Calculations on gaseous ScCl3(NH3) with PBE0-D3(BJ) yield a d(Sc-Cl), centre to ligand of 2.299 Å, a d(Sc-N), centre to ligand of 2.253 Å, an IAO partial charge of the central Sc atom of 1.25 e and a net atomic charge of the central scandium atom by Bader partitioning of 2.00 e.